DFT results

Within r2SCAN+rVV10, a loss peak (mostly the O-H stretch of hydrogen-bonded OH bonded to Si; the higher in wavenumber of 2 such) in the infrared difference spectrum (after less before, reacting groups only, field normal to the surface, 20 cm-1 line width) of the step Hf-O-H* + SiH(NMe2)3 → Hf-O-SiH(NMe2)2* + HNMe2 (earlier: HfCl4 binds at O-H and loses Cl as HCl, then H2O replaces the grafted group's Cl with OH, releasing HCl (three times)) on α-cristobalite SiO₂(101) slab bearing 4.9 single silanols (≡Si-OH) per square nanometer of surface (A_cell = 1.6 nm²) (remark: such values missed their lab check in r2SCAN+rVV10; the product may have lower forms) is found to have a band position (harmonic approximation) of 3359 cm-1.